We ran DD-RSH-CAM on substitutional W on the Hf site in triclinic ordered Hf0.5Zr0.5O2 (P-1) (an ordered alloy) and found that its shortest W–O separation, defect charge +2 is 1.84 Å, its displacement of W from the lattice site in charge state +2 is 0.04 Å, its shortest W–O separation, defect charge +1 is 1.90 Å, its displacement of W from the lattice site in charge state +1 is 0.04 Å, its shortest W–O separation, defect charge 0 is 2.01 Å and its displacement of W from the lattice site in charge state 0 is 0.04 Å.